Computed values

We ran DFT (LDA) on Fe₂Pt₃ (Fdd2) and found that its density of states within about 0.2 eV of the Fermi energy is 0.841 states/eV per atom, its spin polarisation near the Fermi level is -58.24 % and its largest local spin magnetic moment μ_spin is 2.988 μ_B.

When a PdAg₂(001) slab (Pnma) (18.1 Å thick film) is calculated with r2SCAN+SOC, the density of states within about 0.2 eV of the Fermi energy is 0.308 states/eV per atom.

When TaMo₃CN (Imm2) is calculated with DFT-r2SCAN, the density of states within about 0.2 eV of the Fermi energy is 0.374 states/eV per atom.

When a NbAlC(110) slab (P4/nmm) (11.1 Å thick film) is calculated with DFT-r2SCAN, the density of states within about 0.2 eV of the Fermi energy is 0.442 states/eV per atom.

When the (010) surface of Co3Pt3Ni2 (Immm) (9.3 Å film) is calculated with DFT-PBEsol, the density of states within about 0.2 eV of the Fermi energy is 1.362 states/eV per atom, the spin polarisation near the Fermi level is -62.97 % and the largest local spin magnetic moment μ_spin is 2.043 μ_B.

We ran WC on a MgSc₄Zr(101) slab (P4/mmm) (12.4 Å thick film) and found that its density of states within about 0.2 eV of the Fermi energy is 1.625 states/eV per atom.

We ran DFT-HSE06 on a slab cut parallel to the (010) plane of SrAu₂AgGe (~9 Å slab cut parallel to {100} of the tetragonal parent structure, with Sn occupying the outermost Ge sites) and found that its density of states within about 0.2 eV of the Fermi energy is 0.398 states/eV per atom.

We ran DFT-HSE06 on a Ti₃Ag(100) slab (P4/nmm) (5.7 Å thick film) (remark: doubtful: the cells may differ in a second way, such as a distortion that only some of them made, so their differences needn't come from the stated change) and found that its density of states within about 0.2 eV of the Fermi energy is 0.642 states/eV per atom.

We ran HISS on a slab cut parallel to the (101̄0) plane of RuCoCu (~9 Å thick, outermost Cu replaced by Pt) and found that its density of states within about 0.2 eV of the Fermi energy is 0.329 states/eV per atom, its spin polarisation near the Fermi level is -10.08 % and its largest local spin magnetic moment μ_spin is 2.349 μ_B.

When the (100) surface of U2Pt2In (P4/mbm) (3.8 Å film) is calculated with PBEsol+SOC (remark: not the ground state), the density of states within about 0.2 eV of the Fermi energy is 2.529 states/eV per atom, the largest local spin magnetic moment μ_spin is 1.988 μ_B and the largest absolute orbital contribution to an atom's magnetic moment is 2.150 μ_B.

We ran DFT-HSE06 on a Ti₆CBi₂(101) slab (I4/mmm) (14.5 Å thick film) (remark: doubtful: the average over energy may be far from the value at the Fermi level itself, and can even change the other way) and found that its density of states within about 0.2 eV of the Fermi energy is 0.498 states/eV per atom.

We ran r2SCAN+SOC on the (110) surface of TaWN2 (Cmc21) (4.1 Å film) and found that its density of states within about 0.2 eV of the Fermi energy is 0.541 states/eV per atom.

When a CaScTaIr₂(100) slab (I4̄m2) (8.7 Å thick film) is calculated with DFT-HSE06, the density of states within about 0.2 eV of the Fermi energy is 0.668 states/eV per atom.

We ran r2SCAN-L on Sr₂PdCuAs₂ (P6̄m2) and found that its density of states within about 0.2 eV of the Fermi energy is 0.248 states/eV per atom.

When inverse Heusler Mn₂CoGe is calculated with DFT (LDA), the density of states within about 0.2 eV of the Fermi energy is 0.854 states/eV per atom, the ⟨vF⟩ is 1.279 10⁵ m/s, the spin polarisation near the Fermi level is 92.68 % and the largest local spin magnetic moment μ_spin is 2.500 μ_B.

We ran DFT-PBEsol on a slab cut parallel to the (110) plane of Ta₅Nb₄Pt (~9 Å slab cut parallel to {110} of the cubic parent structure, with Hf occupying the outermost Nb sites) and found that its density of states within about 0.2 eV of the Fermi energy is 1.297 states/eV per atom.

When a HfTa₃Si₂(110) slab (Fmm2) (6.6 Å thick film) is calculated with r2SCAN+SOC, the density of states within about 0.2 eV of the Fermi energy is 0.819 states/eV per atom.

We ran DFT-r2SCAN on MgZrPd₂ (P4/mmm) and found that its density of states within about 0.2 eV of the Fermi energy is 0.671 states/eV per atom and its ⟨vF⟩ is 4.964 10⁵ m/s.

When a CrRh₅(010) slab (Cmmm) (11.2 Å thick film) is calculated with DFT-PBEsol, the density of states within about 0.2 eV of the Fermi energy is 1.190 states/eV per atom, the spin polarisation near the Fermi level is 17.12 % and the largest local spin magnetic moment μ_spin is 1.087 μ_B.

When Fe₄IrAl₅ (P4/mmm) is calculated with DFT-PBEsol, the density of states within about 0.2 eV of the Fermi energy is 0.890 states/eV per atom, the spin polarisation near the Fermi level is -68.54 %, the arithmetic mean of the Voigt and Reuss shear moduli is 117.2 GPa, the E_Hill is 294.4 GPa, the single-crystal elastic constant C11 is 312.7 GPa and the single-crystal elastic constant C12 is 140.6 GPa.

We ran mTASK on a free-standing 2D crystal of Sn₂Se₃ (R3̄m) (1L) and found that its density of states within about 0.2 eV of the Fermi energy is 0.277 states/eV per atom.

We ran r2SCAN+SOC on a RuRh₃(0001) slab (P6₃/mmc) (6.5 Å thick film) (remark: doubtful) and found that its density of states within about 0.2 eV of the Fermi energy is 1.872 states/eV per atom.

When the (100) surface of Pu2Pd2In (P4/mbm) (7.4 Å film) is calculated with DFT-PBEsol (remark: not the ground state), the density of states within about 0.2 eV of the Fermi energy is 3.596 states/eV per atom, the spin polarisation near the Fermi level is 81.18 % and the largest local spin magnetic moment μ_spin is 5.146 μ_B.

When a Ni₅GeAs₂(001) slab (Immm) (11.2 Å thick film) is calculated with DFT-HSE06, the density of states within about 0.2 eV of the Fermi energy is 0.359 states/eV per atom.